| formula | space group | system | theory | mass density [g/cm^3] | cohesive energy [eV atom⁻¹] |
|---|---|---|---|---|---|
| Sr<sub>2</sub>NbN<sub>3</sub> | C2/c, monoclinic | spin-restricted | r2SCAN | 4.85 | 5.36 |
| BaHfWO<sub>6</sub> | Pnma, orthorhombic | - | r2SCAN | 6.73 | 6.83 |